First-principles data

| Compound | Case | Method | Remark | G$_{rel}$ of the reactant complex (RC) at 25 °C, with the infinitely separated reactants set to zero [kJ/mol] | Gibbs energy of the first transition state relative to the separated reactants (2 Si-O bonds form and 3 H transfers, 25 °C) [kJ/mol] | Gibbs free energy change for forming the intermediate adduct from the separated reactants at 25 °C [kJ/mol] | Gibbs energy of the second transition state relative to the separated reactants (C-O forms, Si-C breaks and O-O breaks, 25 °C) [kJ/mol] | ΔG of the product complex vs. separated reactants (25 °C) [kJ/mol] |
|---|---|---|---|---|---|---|---|---|
| aqueous oxidation of the Si-C bond of Si(OH)F$_{2}$-CH$_{3}$ (a cluster model of a low-k organosilicate) by peracetic acid | microsolvated by 3 additional H2O, c(etchant) = 1 mol/L, oxidation in multiple steps | PBE0-D3(BJ)/SMD//B3LYP-D4 | this method missed its lab check | 19.3 | 98.1 | 57.5 | 120.8 | -314.6 |